Simulation summary

orthorhombic B₂CoNi [Amm2, orthorhombic] / PBEsol / lattice constant a: 2.976 Å / lattice constant b: 2.882 Å / lattice constant c: 7.219 Å
tetragonal NiPtSi [I4̄m2, tetragonal] / PET-OMat-S (machine-learned potential) / lowest optical phonon at the zone centre (negative if imaginary): 196.8 cm⁻¹
tetragonal CN₃Nb₃Ta [P4mm, tetragonal] / LDA / density of states within about 0.4 eV of the Fermi level: 0.407 states/eV per atom
InTaO2S2 [Cmmm] / SevenNet-l3i5 (machine-learned potential) / lowest optical phonon at the zone centre (negative if imaginary): 44.52 cm⁻¹
CsAg2Cl2Br [P21/m] / PBE / calculated band gap: 2.06 eV
rhombohedral Ag₄AsSbSr [R3m, rhombohedral], Te substituting for As (Te_As), site fraction 1/4 / PBEsol / substitution energy: -0.05 eV
trigonal Cd₂HgS₂Te [P3m1, trigonal], (112̄0)-oriented surface, film 8.6 angstroms in thickness / r²SCAN (remark: doubtful) / shortest distance between two atoms: 2.466 Å
tetragonal As₂BaCu₂ [I4/mmm, tetragonal], (1 0 1)-oriented surface, film 11.8 angstroms in thickness / PBEsol / surface energy: 0.70 J/m2
trigonal AlAs₂In₃N₂ [P3m1, trigonal] / PBE / density of states within about 0.4 eV of the Fermi level: 0.221 states/eV per atom
monoclinic Cd₂GeS₈SiZn₂ [C2/m, monoclinic] / PBEsol+D3 (remark: doubtful: the gap is so narrow that the bands may be crossed or inverted) / calculated band gap: 0.08 eV
tetragonal HfO₂, (1 0 0)-oriented surface, film 5.4 angstroms in thickness / HSE06@PBE / ionization energy: 6.01 eV
orthorhombic C₃Ge₃Si₄Sn₂ [Pmm2, orthorhombic], neutral C self-interstitial (Cᵢ), 24-atom supercell / PBEsol / largest shift of a host atom: 1.378 Å
orthorhombic B₄Fe₃Ni [Pmn2₁, orthorhombic] / revPBE / density of states within about 0.4 eV of the Fermi level: 0.634 states/eV per atom / spin polarisation near the Fermi level: -51.47 % / largest spin moment on one atom: 1.198 μB
Cd4ZnTe5 [R3m] / PET-OMAD-S (machine-learned potential) / lowest optical phonon at the zone centre (negative if imaginary): 22.04 cm⁻¹
InGaO3 [R-3], neutral In vacancy, 40-atom cell / PBE / calculated widest gap near the Fermi level: 1.474 eV / calculated gap between filled and empty levels: 0.000 eV; vs observed: undoped InGaO3 (β-Ga2O3 type, C2/m): band gap 3.3 eV (approximate)
monoclinic BiGeSbTe₄ [P2, monoclinic] / PBE / mean distance from Ge to its 4 nearest neighbours: 2.920 Å